Co₂NiGe₂ (Pmma, #51) by r2SCAN → magnetic moment 0.15 μB per atom
La₅Fe₂Bi (Fmmm, #69) by r2SCAN → magnetic moment 0.00 μB per atom
CaFe₆Ge₆ (Immm, #71) by r2SCAN → magnetic moment 0.00 μB per atom
HfTi₂Al (P4/mmm, #123) by r2SCAN → magnetic moment 0.00 μB per atom
B2 cobalt aluminide (Pm3̄m, #221) by r2SCAN → magnetic moment 0.00 μB per atom
LaCo₄B (P6/mmm, #191) by r2SCAN → magnetic moment 0.71 μB per atom; vs lab value: saturation moment per atom = 0.533 μB (CeCo4B type)
CsZnVP₆O₁₈ (P1, #1) by r²SCAN+U → magnetic moment 0.07 μB per atom
TiIr₅Ga₄ (P4/mmm, #123) by r2SCAN → magnetic moment 0.00 μB per atom
LaFeGe (P4/nmm, #129) by r2SCAN → magnetic moment 0.00 μB per atom
TiV₃Mo₃ (P1̄, #2) by r2SCAN → magnetic moment 0.00 μB per atom
NbNi₁₄Ge (P4/mmm, #123) by r2SCAN → magnetic moment 0.00 μB per atom
RbCuRu₂O₈ (R3̄, #148) by r2SCAN → magnetic moment 0.17 μB per atom
CuPtWO₆ (Pc, #7) by r2SCAN → magnetic moment 0.00 μB per atom
Pb₂CrF₇ (P2₁/c, #14) by r²SCAN+U → magnetic moment 0.30 μB per atom
Y₂V₄Ga₃C₃ (C2/c, #15) by r2SCAN → magnetic moment 0.05 μB per atom
Nb₅Mo₄Fe (P4/mmm, #123) by r2SCAN → magnetic moment 0.10 μB per atom
AgMnSeF₂ (P4/mmm, #123) by r2SCAN → magnetic moment 0.87 μB per atom
NaOsAsO6 (C2) by r2SCAN → magnetic moment 0.00 μB per atom
NH4NaNi3(P2O7)2·2H2O (C2/c) by r²SCAN+U → magnetic moment 0.00 μB per atom
Sc3CuAl3 (Imm2) by r2SCAN → magnetic moment 0.11 μB per atom
Tl₂SrFeBr₆ (P1̄, #2) by r²SCAN+U+rVV10 → magnetic moment 0.00 μB per atom
CaCr(CO₃)₂ (P1̄, #2) by r²SCAN+U → magnetic moment 0.00 μB per atom
Rb3Cd2MnF9 (P-3m1) by r²SCAN+U → magnetic moment 0.00 μB per atom
KMn₂InBr₆ (C2/c, #15) by r²SCAN+U+rVV10 → magnetic moment 0.00 μB per atom